Calculated properties

Q: What does LDA give for a Pt_{Au} center (next to 3 Mg and 6 Sc) in Au1 Mg1 Sc1 (P-62m, No. 189) (1 in every 9 substituted)?
A: The density of states within about 0.4 eV of the Fermi level is 0.839 states/eV per atom.